Boltzmann equation in PET-MAD, on a structure that the potential relaxed and DFT didn't gives KAgO2 (Cmcm) (temperature: 300) a wave-like tunneling fraction of κL at room temperature from the Boltzmann transport equation with a machine learning potential of 5 %, a relative contribution of four-phonon processes to the scattering of heat-carrying modes at room temperature, from the Boltzmann transport equation with a machine-learned potential of 16 % and a κ-weighted median phonon MFP (MLIP, BTE, 300 K) of 8.5 nm.
Boltzmann equation in PET-MAD, on a structure that the potential relaxed and DFT didn't predicts that Ca2LaNbO6 (P21) (temperature: 300) has a wave-like tunneling fraction of κL at room temperature from the Boltzmann transport equation with a machine learning potential of 37 %, a relative contribution of four-phonon processes to the scattering of heat-carrying modes at room temperature, from the Boltzmann transport equation with a machine-learned potential of 11 %, a κ-weighted median phonon MFP (MLIP, BTE, 300 K) of 9.9 nm, a MLIP lattice thermal conductivity in the a direction at room temperature from the phonon BTE of 1.81 W m⁻¹ K⁻¹, a MLIP-BTE κl ∥ b at room temperature of 1.68 W m⁻¹ K⁻¹ and a MLIP-based BTE lattice thermal conductivity along c at room temperature of 1.57 W m⁻¹ K⁻¹.
Boltzmann equation in PET-MAD, on a structure that the potential relaxed and DFT didn't predicts that ordered Rb0.75Li0.25BeAs (Cm) (temperature: 300) has a wave-like tunneling fraction of κL at room temperature from the Boltzmann transport equation with a machine learning potential of 11 %, a relative contribution of four-phonon processes to the scattering of heat-carrying modes at room temperature, from the Boltzmann transport equation with a machine-learned potential of 18 % and a κ-weighted median phonon MFP (MLIP, BTE, 300 K) of 4.4 nm.
Boltzmann equation in PET-MAD, on a structure that the potential relaxed and DFT didn't gives Cs3Ba2SbBr4 (R-3m) (temperature: 300) a wave-like tunneling fraction of κL at room temperature from the Boltzmann transport equation with a machine learning potential of 31 %, a relative contribution of four-phonon processes to the scattering of heat-carrying modes at room temperature, from the Boltzmann transport equation with a machine-learned potential of 21 %, a κ-weighted median phonon MFP (MLIP, BTE, 300 K) of 3.8 nm, a MLIP lattice thermal conductivity in the a direction at room temperature from the phonon BTE of 0.44 W m⁻¹ K⁻¹, a MLIP-BTE κl ∥ b at room temperature of 0.44 W m⁻¹ K⁻¹ and a MLIP-based BTE lattice thermal conductivity along c at room temperature of 0.35 W m⁻¹ K⁻¹.
Boltzmann equation in PET-MAD, on a structure that the potential relaxed and DFT didn't predicts that Sb2O3 (C2/m) (temperature: 300) has a wave-like tunneling fraction of κL at room temperature from the Boltzmann transport equation with a machine learning potential of 7 %, a relative contribution of four-phonon processes to the scattering of heat-carrying modes at room temperature, from the Boltzmann transport equation with a machine-learned potential of 9 % and a κ-weighted median phonon MFP (MLIP, BTE, 300 K) of 14.6 nm.
Boltzmann equation in PET-MAD, on a structure that the potential relaxed and DFT didn't predicts that Sr3ThAs2Te2 (R-3m) (temperature: 300) has a wave-like tunneling fraction of κL at room temperature from the Boltzmann transport equation with a machine learning potential of 4 %, a relative contribution of four-phonon processes to the scattering of heat-carrying modes at room temperature, from the Boltzmann transport equation with a machine-learned potential of 8 % and a κ-weighted median phonon MFP (MLIP, BTE, 300 K) of 25.7 nm.